Calculated properties

Task: estimate the RPBE-D3//r2SCAN+rVV10 result for SiCl2 on the Si(100)-(2×1):Cl surface, one Cl on every dimer atom (coverage 0.85 per nm², reacted: SiCl3 (with Cl from the surface, on Si)) (remark: not checked against measurements; other products may be lower).
Answer: energy of reactive adsorption from the gas phase, negative for exothermic adsorption -1.15 eV